Simulation summary

DFT (r2SCAN) gives ordered Zr₀.₅Ti₀.₅PtPd₂ (space group P4/mmm, #123) a ΔE_mix vs. P4/mmm ZrPtPd₂ and P4/mmm TiPtPd₂ of 5.039 meV per atom.